{"compound": "V13Al3", "space_group": "Pm-3m", "method": "r2SCAN", "enthalpy of formation [eV per atom]": -0.19}
{"compound": "MnFe2Co2", "space_group": "Cmcm", "method": "PBE", "enthalpy of formation [eV per atom]": 0.02}
{"compound": "Na2PtS3 (sodium platinum sulfide)", "space_group": "C2/m", "method": "PBE", "enthalpy of formation [eV per atom]": -0.73}
{"compound": "Mn7O8(AsO4)", "space_group": "P-4m2", "method": "r2SCAN", "enthalpy of formation [eV per atom]": -1.80}
{"compound": "TiMnFe2Sb2 (titanium manganese iron antimonide)", "space_group": "P-4m2", "method": "PBE", "enthalpy of formation [eV per atom]": -0.17}
{"compound": "MgNi3O4", "space_group": "Pm-3m", "method": "r2SCAN", "enthalpy of formation [eV per atom]": -1.64}
{"compound": "barium iron molybdate", "space_group": "P4/mmm", "method": "r2SCAN", "enthalpy of formation [eV per atom]": -2.55}
{"compound": "thallium indium disulfide", "space_group": "P-6m2", "method": "r²SCAN+rVV10", "enthalpy of formation [eV per atom]": -0.56}
{"compound": "Cr3RhS6 (chromium rhodium sulfide)", "space_group": "P-1", "method": "PBE", "enthalpy of formation [eV per atom]": -0.62}
{"compound": "ferrous chloride", "space_group": "P-6m2", "method": "r²SCAN+rVV10", "enthalpy of formation [eV per atom]": -1.03, "experimental value": "FeCl2 (lawrencite, R-3m): formation enthalpy = -341.8 kJ/mol, or -1.181 eV/atom (298 K)"}
{"compound": "CsAg3S2 (cesium silver sulfide)", "space_group": "P-3m1", "method": "r²SCAN+rVV10", "enthalpy of formation [eV per atom]": -0.49}
{"compound": "GdPdP (gadolinium palladium phosphide)", "space_group": "Pnma", "method": "r2SCAN", "enthalpy of formation [eV per atom]": -1.32}
{"compound": "CoGeAs", "space_group": "Pmn21", "method": "r2SCAN", "enthalpy of formation [eV per atom]": -0.10}
{"compound": "La2Lu2Hf3O12", "space_group": "P1", "system": "no spin", "method": "PBE", "enthalpy of formation [eV per atom]": -3.44}
{"compound": "TlYb2F6 (thallium ytterbium fluoride)", "space_group": "I-42m", "method": "r2SCAN", "enthalpy of formation [eV per atom]": -3.66}
{"compound": "RbMgVO4", "space_group": "R3", "method": "r2SCAN", "enthalpy of formation [eV per atom]": -2.66}
{"compound": "potarite (PdHg)", "space_group": "P4/mmm", "method": "r2SCAN", "enthalpy of formation [eV per atom]": -0.22, "experimental value": "formation enthalpy = -11.3 kcal/mol"}
{"compound": "PbFeU6O16", "space_group": "Immm", "method": "r²SCAN+U+rVV10", "enthalpy of formation [eV per atom]": -3.25}
{"compound": "Be(NH2)Br", "space_group": "C2221", "method": "r²SCAN+rVV10", "enthalpy of formation [eV per atom]": -0.89}
{"compound": "K2TiS3 (potassium titanium sulfide)", "space_group": "Cmc21", "method": "PBE", "enthalpy of formation [eV per atom]": -1.39}
{"compound": "sodium antimonate", "space_group": "R-3c", "method": "r2SCAN", "enthalpy of formation [eV per atom]": -1.73}
{"compound": "KFe(CN2)2", "space_group": "I-42d", "method": "r2SCAN", "enthalpy of formation [eV per atom]": -0.17}
{"compound": "CuNiO2", "space_group": "C2/m", "method": "r2SCAN", "enthalpy of formation [eV per atom]": -0.88}
{"compound": "NiMnS2 (nickel manganese sulfide)", "space_group": "P-3m1", "method": "r2SCAN", "enthalpy of formation [eV per atom]": -0.65}
{"compound": "Eu3SnTeI6", "space_group": "R3m", "method": "r²SCAN+rVV10", "enthalpy of formation [eV per atom]": -1.46}
{"compound": "AcZn2GeSi", "space_group": "I4mm", "method": "r²SCAN+rVV10", "enthalpy of formation [eV per atom]": -0.45}
{"compound": "Sm3Lu3MoTe2 (samarium lutetium molybdenum telluride)", "space_group": "P-62m", "method": "r2SCAN", "enthalpy of formation [eV per atom]": -0.70}
{"compound": "VClF2", "space_group": "P42/mnm", "method": "r2SCAN", "enthalpy of formation [eV per atom]": -2.69}
{"compound": "PrRu3B2", "space_group": "P6/mmm", "method": "PBE", "enthalpy of formation [eV per atom]": -0.37}
{"compound": "Ag5H2F12", "space_group": "P21/c", "method": "r2SCAN", "enthalpy of formation [eV per atom]": -1.38}
{"compound": "KAgO (potassium silver oxide)", "space_group": "P42/mmc", "method": "r2SCAN", "enthalpy of formation [eV per atom]": -0.81}
{"compound": "K2V7O11 (potassium vanadium oxide)", "space_group": "C2", "method": "r²SCAN+U", "enthalpy of formation [eV per atom]": -2.37}